compound; symmetry; system; theory; remark; substitution energy E_sub [eV]
Al7P6As; Imm2, No. 44; Mg substituting for Al (Mg_Al) (site 1 of 4), 1-in-14 replacement; DFT-PBEsol; -; 1.2
mercury chromium selenide (HgCr2Se4); I41/amd, No. 141; Al substituting for Hg (Al_Hg), 1-in-4 replacement; PET-OMat-S (machine-learned potential); -; -1.2
rock-salt cadmium oxide; -; As substituting for O (As_O), 1-in-16 replacement; hybrid DFT (HSE06); -; 4.9
zinc-blende GaP; F-43m; V substituting for Ga, 1 in 27; PET-OMat-S (machine-learned potential); -; 1.2
Ta5Nb2MoC8; C2/m, No. 12; Sc substituting for Ta (Sc_Ta) (site 1 of 4), 1-in-10 replacement; hybrid DFT (HSE06); doubtful: it includes the strain energy of another functional's geometry; -0.9
Zn2GaNO2; Cmc21, No. 36; Cd substituting for Ga (Cd_Ga), 1-in-6 replacement; DFT (LDA); doubtful: it includes the strain energy of another functional's geometry; 4.1
Rb2CdFCl3; Immm, No. 71; Na substituting for Rb (Na_Rb), 1-in-10 replacement; hybrid DFT (HSE06); doubtful: it includes the strain energy of another functional's geometry; 0.7
Co2Sn13; P-1, No. 2; Pb substituting for Sn (Pb_Sn) (site 1 of 7), 1-in-26 replacement; vdW-DF3-opt2; doubtful: it includes the strain energy of another functional's geometry; 0.3